| Crystal | Symmetry | experiment | Theory | Remark | Result |
|---|---|---|---|---|---|
| MoO3 | P-1, triclinic | MoO3 (Pnma): formation enthalpy = -755 kJ/mol (298 K) | r2SCAN | - | E_form -2.07 eV atom⁻¹ |
| AgGaGeSe4 | I-4, tetragonal | - | r2SCAN+rVV10 | - | elastic constant C16 -0.5 GPa |
| V12Rh3Si | Pmmm, orthorhombic | - | r2SCAN | metallic, and in good metals electrons carry most of the heat | Pugh's ratio B/G 2.02; compressional wave velocity 7.13 km/s; transverse sound velocity 3.89 km/s; average sound velocity 4.34 km/s; T_Debye 547 K; κ_L,min 1.5 W/(m K) |
| Cr2Ni9As | P-1, triclinic | - | r2SCAN | - | cell volume per atom 11.1 Å³ per atom |
| Mg8Cu2Au | C2/m, monoclinic | - | r2SCAN | - | mean Bader charge on magnesium atoms 1.40 e; mean Bader charge on copper atoms -3.71 e; mean Bader charge on gold atoms -3.78 e |
| Li2EuScF8 | I-4 | - | r2SCAN | - | cell volume per atom 11.4 Å³ per atom |
| NiPd3O6 | Cmmm, orthorhombic | - | r2SCAN+U | - | E_form -0.75 eV atom⁻¹ |
| CaHgPb | P6_3/mmc, hexagonal | - | r2SCAN | - | PDOS(E_F) of calcium 3d orbitals per eV per atom of Ca 0.26; PDOS(E_F) of mercury 5d orbitals per eV per atom of Hg 0.019; PDOS(E_F) of lead 6s orbitals per eV per atom of Pb 0.025; PDOS(E_F) of lead 6p orbitals per eV per atom of Pb 0.41 |
| Hf3Ge2 | P4/mbm, tetragonal | - | r2SCAN | - | average interband ε₂ between 800 and 2500 nm 29 |
| ZrAt2 | P2_1/m, monoclinic | - | r2SCAN+rVV10 | - | E_form -0.76 eV atom⁻¹ |
| Sr6Pd2Cu | C2/m, monoclinic | - | r2SCAN+rVV10 | - | ε_2^inter(3 eV) 4.7; ε_2^inter(5 eV) 2.3 |
| Tl5TaS4Cl2 | Amm2, orthorhombic | - | r2SCAN with spin–orbit coupling | - | spin splitting of the valence band 0.00 meV; SOC-induced conduction-band spin splitting 480 meV; k-linear conduction-band spin-splitting coefficient 1.5 eV Å |
| Pd5Ag4Au | P4/mmm | - | r2SCAN | - | optical absorption per unit volume of a small spherical particle in water between 400 and 700 nm 22 μm²/μm³; optical absorption per unit volume of a small spherical particle in water between 700 and 1350 nm 5.9 μm²/μm³ |
| Na2LaNdSe4 | P2/m | - | r2SCAN+rVV10 | - | E(VB) − E(VB−1) 0.00 eV |
| Nd3Co4Sn13 | Pm-3n, cubic | - | r2SCAN | - | cell volume per atom 22.0 Å³ per atom |
| PdAuGa2 | C2/m, monoclinic | - | r2SCAN | - | absolute value of the nuclear quadrupole coupling constant of gallium 21.7 MHz; Ga NQR frequency ν_NQR (highest line) 10.9 MHz |